First-principles data

| Compound | Symmetry | System | Theory | Remark | Maximum zone-center phonon frequency (no LO-TO splitting) [cm-1] |
|---|---|---|---|---|---|
| tetragonal ZrTe4 | P4/mcc, #124 | - | PET-OMAD-S (machine-learned potential) | without LO-TO splitting | 229 |
| orthorhombic Al2PAs | Pmn2_1, #31 | - | PET-OMAD-S (machine-learned potential) | without LO-TO splitting | 423 |
| tetragonal Zn2Hg2CdSe5 | I-4m2, #119 | (001) biaxial strain, ε∥ = +2%, ε⊥ = 0 | PET-OMat-S (machine-learned potential) | without LO-TO splitting | 191 |
| tetragonal GaMnV | I4mm, #107 | lattice fixed to that of VMnAl | DFT-PBEsol | without LO-TO splitting | 344 |
| InGa3P3Sb | Pm | +4.5% shear strain between [010] and [100] | BEEF-vdW | without LO-TO splitting | 326 |
| tetragonal NiIn5 | P4/mmm, #123 | - | PET-OMat-S (machine-learned potential) | without LO-TO splitting | 140 |
| orthorhombic HgCd4S4Te | Imm2, #44 | - | Stillinger-Weber (force field) | without LO-TO splitting | 376 |
| tetragonal Ag2MgGeTe4 | I-42m, #121 | - | DFT-r2SCAN | without LO-TO splitting | 248 |
| B2 VFe | - | (001) biaxial strain, ε∥ = -3%, ε⊥ = 0 | DFT-r2SCAN | doubtful; without LO-TO splitting | 233 |
| trigonal Ga2InN2As | P3m1, #156 | (10-10) biaxial strain, ε∥ = +3.6%, ε⊥ = 0 | DFT-r2SCAN | without LO-TO splitting | 592 |
| orthorhombic AlGa3InSb5 | Imm2, #44 | - | PET-OMat-S (machine-learned potential) | without LO-TO splitting | 317 |
| trigonal Ti2TaSiC4 | P3m1, #156 | uniaxially strained by -2.4% along [0001], zero transverse strain | DFT-r2SCAN | without LO-TO splitting | 792 |
| tetragonal K3RbS2 | P-4m2, #115 | - | PET-OMAD-S (machine-learned potential) | without LO-TO splitting | 182 |
| trigonal ZnHg2Mg3S6 | P3m1, #156 | - | DFT-r2SCAN | without LO-TO splitting | 401 |
| tetragonal Mg2TaHf | P4/mmm, #123 | - | DFT-PBEsol | without LO-TO splitting | 302 |
| rhombohedral CuMnF6 | R-3, #148 | - | DFT-r2SCAN | not the ground state; without LO-TO splitting | 607 |
| cubic Ag3Cu | Pm-3m, #221 | - | WC | without LO-TO splitting | 208 |
| trigonal BeMgAsH | P3m1, #156 | - | DFT-PBEsol | without LO-TO splitting | 1524 |
| tetragonal lanthanum oxide bromide | P4/nmm, #129 | P = 0.5 GPa | DFT-HSE06 | without LO-TO splitting | 468 |
| triclinic HfSnSiGeO7 | P1, #1 | uniaxially strained by -3.6% along [001], zero transverse strain | DFT-r2SCAN | without LO-TO splitting | 968 |
| tetragonal PtRu2Ta | I-4m2, #119 | - | MACE-MPA-0 (machine-learned potential) | without LO-TO splitting | 185 |
| orthorhombic TaNb2VC4 | Pmmm, #47 | - | DFT-PBEsol | without LO-TO splitting | 700 |
| tetragonal NiPd2Ta | P4/mmm, #123 | (001) biaxial strain, ε∥ = -3.6%, ε⊥ = 0 | DFT-PBEsol | without LO-TO splitting | 275 |
| hexagonal BaHSI | P6_3mc, #186 | - | PET-OMAD-S (machine-learned potential) | without LO-TO splitting | 2590 |